Computed values

DFT (PBEsol) run on diamond (carbon), (110) face, 10.1 Å film, hydrogen-capped finished: calculated smallest direct gap = 2.116 eV; vs experiment: bulk C (diamond, Fd-3m): smallest direct gap 7.4 eV (single crystal, 300 K, type IIa, optical)
DFT (r2SCAN) run on In4P3As (space group Cm) finished: calculated smallest direct gap = 0.815 eV
DFT (PBE) run on Li4PCl(11-20) surface (space group R-3m), 10.5 Å film finished: calculated smallest direct gap = 1.280 eV
DFT (PBE) run on GaAl2NP2(100) surface (space group I-4m2), 3.7 Å film finished: calculated smallest direct gap = 1.447 eV